| compound | space group | method | largest spin moment on one atom [μB] |
|---|---|---|---|
| Zn2Mn3O8 | No. 12 | PBE+U | 3.170 |